Simulation summary

formula; symmetry; theory; result
K2Pu(BO3)2; R-3m; r2SCAN; saturation magnetization 0.30 T
Cr3F9K; No. 38; r2SCAN+U; "saturation magnetization 0.62 T; spin polarization at the Fermi level 100 %"
BaEuF2I2; No. 99; r2SCAN+rVV10; saturation magnetization 0.51 T
Ba3IrK3O8; No. 166; r2SCAN; "saturation magnetization 0.078 T; spin polarization at the Fermi level 99 %"
Ge2La4Te; No. 122; r2SCAN; "saturation magnetization 0.087 T; spin polarization at the Fermi level 18 %"
C15Mn5Y12; No. 189; r2SCAN; "saturation magnetization 0.059 T; spin polarization at the Fermi level -31 %"
Br6CeIn2Na; No. 146; r2SCAN+U; saturation magnetization 0.032 T
Li3La2CeS6; C2/m; r2SCAN; saturation magnetization 0.042 T
Co5MnSc6; No. 71; r2SCAN; "saturation magnetization 0.29 T; spin polarization at the Fermi level 32 %"
CoGeHf4; No. 124; r2SCAN; "saturation magnetization 0.008 T; spin polarization at the Fermi level 3 %"
Mn3Pt12Ta; No. 123; r2SCAN; "saturation magnetization 0.68 T; spin polarization at the Fermi level 16 %"
Au3Ge4La2Mn; No. 115; r2SCAN; "saturation magnetization 0.24 T; spin polarization at the Fermi level 11 %"